Simulation summary

r2SCAN+rVV10 gives the band of the Si-N stretch of NH bonded to Hf and Si (one mode per cell) at the reacting site after the step N-H* + Hf(NEtMe)4 → N-Hf(NEtMe)3* + HNEtMe on 2×1-reconstructed (100) face of silicon with each row consisting of identically oriented NH2–Si–Si–H dimers (A_cell = 1.2 nm²) (remark: not checked against measurements; the product may have lower forms) an IR intensity per cell with the field normal to the surface of 54 km/mol.
HSE06-D3(BJ) predicts that the band of the rock of CH3 bonded to Si (mixed with the antisymmetric Si-C stretch of CH3 bonded to Si; the 2nd highest in wavenumber of 3 such; 2 modes per cell) at the reacting site after the step O-H* + SiMe3(NMe2) → O-SiMe3* + HNMe2 on α-quartz SiO2(10-10) slab with vicinal silanols at 7.6 per nm² (A_cell = 1.3 nm²) (remark: not checked against measurements; the product may have lower forms) has an IR intensity per cell with the field normal to the surface of 1.0 km/mol.